Calculated properties

crystal & space group & theory & ρ [g/cm^3] & formation energy with respect to competing phases [meV per atom] & cohesive energy E$_{c}$ [eV/atom] \\
\hline
yttrium copper telluride (YCuTe$_{2}$) & P3m1, No. 156 & DFT (r2SCAN) & 6.00 & 31 & 4.20 \\